compound & symmetry & system & method & remark & minimum S–S distance at the defect (64-site cell, 1 k-point) [Å] \\
\hline
zinc-blende ZnS & F-43m & S on Zn's site, charge +2, Cs symmetry & HSE06 at r²SCAN's lattice & the structure may be metastable in r2SCAN; the ground state's spin is unsure; the defect has a further local mode, which wasn't calculated & 1.987 \\